Formula & System & Theory & Remark & Result \\
\hline
the gas-phase reaction SnF4(NH2Me) → SnF4 + MeNH2 & - & a collision-limit estimate on r2SCAN-D4//PBE0-D3(BJ) & not checked against measurements & log10 of an upper bound on the high-pressure rate constant in s⁻¹ at 200 °C 2.8; log10 of an upper bound on the high-pressure rate constant in s⁻¹ at 300 °C 5.4; log10 of an upper bound on the high-pressure rate constant in s⁻¹ at 400 °C 7.2 \\
gas-phase reaction ZnF → Zn + F & - & a collision-limit estimate on r2SCAN-D4//PBE0-D3(BJ) & not checked against measurements & log10 of an upper bound on the high-pressure rate constant in s⁻¹ at 200 °C -19.3; log10 of an upper bound on the high-pressure rate constant in s⁻¹ at 300 °C -13.4; log10 of an upper bound on the high-pressure rate constant in s⁻¹ at 400 °C -9.3 \\
the gas-phase reaction SiF2(OH)2 → SiF(OH)2 + F & - & a collision-limit estimate on CCSD(T)//PBE0-D3(BJ) & not checked against measurements & log10 of an upper bound on the high-pressure rate constant in s⁻¹ at 200 °C -58.4; log10 of an upper bound on the high-pressure rate constant in s⁻¹ at 300 °C -45.2; log10 of an upper bound on the high-pressure rate constant in s⁻¹ at 400 °C -35.9 \\
gas-phase reaction W(NtBu)2Cl2 → W(NtBu)2Cl + Cl & - & a collision-limit estimate on ωB97M-V//PBE0-D3(BJ) & not checked against measurements & log10 of an upper bound on the high-pressure rate constant in s⁻¹ at 200 °C -30.0; log10 of an upper bound on the high-pressure rate constant in s⁻¹ at 300 °C -21.6; log10 of an upper bound on the high-pressure rate constant in s⁻¹ at 400 °C -15.8 \\
gas-phase reaction WO(NMe2)4 → WO(NMe2)3 + NMe2 & - & a collision-limit estimate on r2SCAN-D4//PBE0-D3(BJ) & not checked against measurements & log10 of an upper bound on the high-pressure rate constant in s⁻¹ at 200 °C -3.1; log10 of an upper bound on the high-pressure rate constant in s⁻¹ at 300 °C 0.9; log10 of an upper bound on the high-pressure rate constant in s⁻¹ at 400 °C 3.8 \\
gas-phase reaction W(O)Et4 → W(O)Et3 + Et & - & a collision-limit estimate on CCSD(T)//PBE0-D3(BJ) & not checked against measurements & log10 of an upper bound on the high-pressure rate constant in s⁻¹ at 200 °C 1.0; log10 of an upper bound on the high-pressure rate constant in s⁻¹ at 300 °C 4.6; log10 of an upper bound on the high-pressure rate constant in s⁻¹ at 400 °C 7.0 \\
gas-phase reaction ScF → Sc + F & - & a collision-limit estimate on CCSD(T)//PBE0-D3(BJ) & not checked against measurements; a ground state's spin is unsure; the program warned about an electronic state & log10 of an upper bound on the high-pressure rate constant in s⁻¹ at 200 °C -50.7; log10 of an upper bound on the high-pressure rate constant in s⁻¹ at 300 °C -39.1; log10 of an upper bound on the high-pressure rate constant in s⁻¹ at 400 °C -30.9 \\
gas-phase reaction GeMe3(GeH3) → GeMe3 + GeH3 & - & a collision-limit estimate on ωB97M-V//PBE0-D3(BJ) & not checked against measurements & log10 of an upper bound on the high-pressure rate constant in s⁻¹ at 200 °C -13.4; log10 of an upper bound on the high-pressure rate constant in s⁻¹ at 300 °C -7.9; log10 of an upper bound on the high-pressure rate constant in s⁻¹ at 400 °C -4.0 \\
gas-phase reaction MgH2 → MgH + H & - & a collision-limit estimate on r2SCAN-D4//PBE0-D3(BJ) & not checked against measurements & log10 of an upper bound on the high-pressure rate constant in s⁻¹ at 200 °C -14.5; log10 of an upper bound on the high-pressure rate constant in s⁻¹ at 300 °C -9.1; log10 of an upper bound on the high-pressure rate constant in s⁻¹ at 400 °C -5.3 \\
gas-phase reaction Co(SiH3)(CO)4 → Co(SiH3)(CO)3 + CO & - & a collision-limit estimate on ωB97M(2)//PBE0-D3(BJ) & not checked against measurements & log10 of an upper bound on the high-pressure rate constant in s⁻¹ at 200 °C -0.2; log10 of an upper bound on the high-pressure rate constant in s⁻¹ at 300 °C 3.0; log10 of an upper bound on the high-pressure rate constant in s⁻¹ at 400 °C 5.3 \\
gas-phase reaction FeCp2 → FeCp + Cp & - & a collision-limit estimate on CCSD(T)//PBE0-D3(BJ) & not checked against measurements; a ground state's spin is unsure; a large T1 diagnostic & log10 of an upper bound on the high-pressure rate constant in s⁻¹ at 200 °C -30.3; log10 of an upper bound on the high-pressure rate constant in s⁻¹ at 300 °C -21.0; log10 of an upper bound on the high-pressure rate constant in s⁻¹ at 400 °C -14.5 \\
gas-phase reaction GaH3 → GaH2 + H & - & a collision-limit estimate on CCSD(T)//PBE0-D3(BJ) & not checked against measurements & log10 of an upper bound on the high-pressure rate constant in s⁻¹ at 200 °C -20.7; log10 of an upper bound on the high-pressure rate constant in s⁻¹ at 300 °C -14.1; log10 of an upper bound on the high-pressure rate constant in s⁻¹ at 400 °C -9.5 \\
gas-phase reaction InMe3(OMe2) → InMe3 + Me2O & - & a collision-limit estimate on PBE0-D3(BJ) & not checked against measurements; at the collision or kT/h limit & log10 of an upper bound on the high-pressure rate constant in s⁻¹ at 300 °C 13.1 \\
gas-phase reaction ZnCl(acac) → ZnCl + acac & acac: acetylacetonato & a collision-limit estimate on CCSD(T)//PBE0-D3(BJ) & not checked against measurements & log10 of an upper bound on the high-pressure rate constant in s⁻¹ at 200 °C -26.8; log10 of an upper bound on the high-pressure rate constant in s⁻¹ at 300 °C -18.7; log10 of an upper bound on the high-pressure rate constant in s⁻¹ at 400 °C -13.0 \\
gas-phase reaction Ti(tBu)(NMe2)3 → Ti(NMe2)3 + tBu & - & a collision-limit estimate on r2SCAN-D4//PBE0-D3(BJ) & not checked against measurements & log10 of an upper bound on the high-pressure rate constant in s⁻¹ at 200 °C -2.5; log10 of an upper bound on the high-pressure rate constant in s⁻¹ at 300 °C 1.4; log10 of an upper bound on the high-pressure rate constant in s⁻¹ at 400 °C 4.2 \\
gas-phase reaction InMe2(dmae) → InMe2 + dmae & dmae: 2-dimethylaminoethoxo & a collision-limit estimate on ωB97M-V//PBE0-D3(BJ) & not checked against measurements & log10 of an upper bound on the high-pressure rate constant in s⁻¹ at 200 °C -23.2; log10 of an upper bound on the high-pressure rate constant in s⁻¹ at 300 °C -15.6; log10 of an upper bound on the high-pressure rate constant in s⁻¹ at 400 °C -10.2 \\
gas-phase reaction Si(allyl)F3 → SiF3 + allyl & - & a collision-limit estimate on CCSD(T)//PBE0-D3(BJ) & not checked against measurements; the program warned about an electronic state & log10 of an upper bound on the high-pressure rate constant in s⁻¹ at 200 °C -20.5; log10 of an upper bound on the high-pressure rate constant in s⁻¹ at 300 °C -13.7; log10 of an upper bound on the high-pressure rate constant in s⁻¹ at 400 °C -8.9 \\
gas-phase reaction AlMe2Cl → AlMe2 + Cl & - & a collision-limit estimate on ωB97M(2)//PBE0-D3(BJ) & not checked against measurements & log10 of an upper bound on the high-pressure rate constant in s⁻¹ at 200 °C -40.2; log10 of an upper bound on the high-pressure rate constant in s⁻¹ at 300 °C -30.3; log10 of an upper bound on the high-pressure rate constant in s⁻¹ at 400 °C -23.3 \\
the gas-phase reaction Rh(allyl)(CO)3 → Rh(allyl)(CO)2 + CO & - & a collision-limit estimate on ωB97M(2)//PBE0-D3(BJ) & not checked against measurements & log10 of an upper bound on the high-pressure rate constant in s⁻¹ at 200 °C 11.9; log10 of an upper bound on the high-pressure rate constant in s⁻¹ at 300 °C 12.9 \\
gas-phase reaction GaCl(OiPr)2 → Ga(OiPr)2 + Cl & - & a collision-limit estimate on CCSD(T)//PBE0-D3(BJ) & not checked against measurements & log10 of an upper bound on the high-pressure rate constant in s⁻¹ at 200 °C -30.4; log10 of an upper bound on the high-pressure rate constant in s⁻¹ at 300 °C -22.2; log10 of an upper bound on the high-pressure rate constant in s⁻¹ at 400 °C -16.5 \\
the gas-phase reaction PH2(NMe2) → PH2 + NMe2 & - & a collision-limit estimate on CCSD(T)//PBE0-D3(BJ) & not checked against measurements & log10 of an upper bound on the high-pressure rate constant in s⁻¹ at 200 °C -11.6; log10 of an upper bound on the high-pressure rate constant in s⁻¹ at 300 °C -6.4; log10 of an upper bound on the high-pressure rate constant in s⁻¹ at 400 °C -2.7 \\
gas-phase reaction YCl2(OtBu) → YCl2 + OtBu & - & a collision-limit estimate on r2SCAN-D4//PBE0-D3(BJ) & not checked against measurements & log10 of an upper bound on the high-pressure rate constant in s⁻¹ at 200 °C -34.6; log10 of an upper bound on the high-pressure rate constant in s⁻¹ at 300 °C -25.3; log10 of an upper bound on the high-pressure rate constant in s⁻¹ at 400 °C -18.8 \\
gas-phase reaction Bi(SiMe3)3 → Bi(SiMe3)2 + SiMe3 & - & a collision-limit estimate on r2SCAN-D4//PBE0-D3(BJ) & not checked against measurements & log10 of an upper bound on the high-pressure rate constant in s⁻¹ at 200 °C -3.5; log10 of an upper bound on the high-pressure rate constant in s⁻¹ at 300 °C 0.7; log10 of an upper bound on the high-pressure rate constant in s⁻¹ at 400 °C 3.6 \\
gas-phase reaction AlMe2(NMe2) → AlMe2 + NMe2 & - & a collision-limit estimate on PBE0-D3(BJ) & not checked against measurements & log10 of an upper bound on the high-pressure rate constant in s⁻¹ at 200 °C -21.9; log10 of an upper bound on the high-pressure rate constant in s⁻¹ at 300 °C -14.7; log10 of an upper bound on the high-pressure rate constant in s⁻¹ at 400 °C -9.6 \\
gas-phase reaction SiF4(NMe3) → SiF4 + NMe3 & - & a collision-limit estimate on ωB97M(2)//PBE0-D3(BJ) & not checked against measurements; at the collision or kT/h limit & log10 of an upper bound on the high-pressure rate constant in s⁻¹ at 200 °C 13.0 \\
the gas-phase reaction [Ga(NH2)]2 → 2 Ga(NH2) & - & a collision-limit estimate on CCSD(T)//PBE0-D3(BJ) & not checked against measurements & log10 of an upper bound on the high-pressure rate constant in s⁻¹ at 200 °C 8.9; log10 of an upper bound on the high-pressure rate constant in s⁻¹ at 300 °C 10.5; log10 of an upper bound on the high-pressure rate constant in s⁻¹ at 400 °C 11.5 \\
gas-phase reaction Hf(NMe2)3(dmp) → Hf(NMe2)3 + dmp & dmp: 3-dimethylaminopropyl & a collision-limit estimate on ωB97M-V//PBE0-D3(BJ) & not checked against measurements & log10 of an upper bound on the high-pressure rate constant in s⁻¹ at 200 °C -19.2; log10 of an upper bound on the high-pressure rate constant in s⁻¹ at 300 °C -12.0; log10 of an upper bound on the high-pressure rate constant in s⁻¹ at 400 °C -7.0 \\
the gas-phase reaction BHBr2 → BBr2 + H & - & a collision-limit estimate on r2SCAN-D4//PBE0-D3(BJ) & not checked against measurements & log10 of an upper bound on the high-pressure rate constant in s⁻¹ at 200 °C -28.4; log10 of an upper bound on the high-pressure rate constant in s⁻¹ at 300 °C -20.5; log10 of an upper bound on the high-pressure rate constant in s⁻¹ at 400 °C -15.0 \\
the gas-phase reaction IrCp(C2H4)(CO) → IrCp(C2H4) + CO & - & a collision-limit estimate on ωB97M-V//PBE0-D3(BJ) & not checked against measurements & log10 of an upper bound on the high-pressure rate constant in s⁻¹ at 200 °C -8.2; log10 of an upper bound on the high-pressure rate constant in s⁻¹ at 300 °C -3.6; log10 of an upper bound on the high-pressure rate constant in s⁻¹ at 400 °C -0.4 \\
the gas-phase reaction NbF5(PH3) → NbF5 + PH3 & - & a collision-limit estimate on CCSD(T)//PBE0-D3(BJ) & not checked against measurements & log10 of an upper bound on the high-pressure rate constant in s⁻¹ at 200 °C 11.7; log10 of an upper bound on the high-pressure rate constant in s⁻¹ at 300 °C 12.6 \\
gas-phase reaction GaEt3(NMe3) → GaEt3 + NMe3 & - & a collision-limit estimate on r2SCAN-D4//PBE0-D3(BJ) & not checked against measurements & log10 of an upper bound on the high-pressure rate constant in s⁻¹ at 200 °C 9.7; log10 of an upper bound on the high-pressure rate constant in s⁻¹ at 300 °C 11.2; log10 of an upper bound on the high-pressure rate constant in s⁻¹ at 400 °C 12.3 \\
gas-phase reaction V(NtBu)(NH2)3 → V(NtBu)(NH2)2 + NH2 & - & a collision-limit estimate on CCSD(T)//PBE0-D3(BJ) & not checked against measurements & log10 of an upper bound on the high-pressure rate constant in s⁻¹ at 200 °C -16.3; log10 of an upper bound on the high-pressure rate constant in s⁻¹ at 300 °C -10.1; log10 of an upper bound on the high-pressure rate constant in s⁻¹ at 400 °C -5.8 \\